Relaxed structures from a DFT study of the gas-phase abstraction Al(C2H5)3 + H → Al(C2H4)(C2H5)2 + H2

They can include metastable forms and fragments. Learned potentials proposed many of the starting structures.

The reactants' complex (1 Al, 6 C and 16 H atoms, doublet), relaxed in ωB97X-D3(BJ):
23
pbc="F F F"
Al 0.678 -0.34 -0.745
C 1.583 0.362 0.857
H 2.637 0.516 0.548
H 1.208 1.376 1.09
C 1.548 -0.518 2.114
H 2.187 -0.132 2.926
H 1.883 -1.548 1.899
H 0.528 -0.595 2.527
C 0.152 0.91 -2.173
H -0.593 0.433 -2.835
H 1.042 1.061 -2.815
C -0.361 2.271 -1.68
H 0.389 2.783 -1.055
H -0.62 2.957 -2.504
H -1.267 2.165 -1.057
C -1.573 -0.605 0.244
H -1.395 0.223 0.942
H -2.075 -0.342 -0.694
C -1.671 -1.996 0.766
H -1.625 -2.74 -0.043
H -0.879 -2.218 1.496
H -2.64 -2.131 1.289
H 0.864 -1.893 -1.097
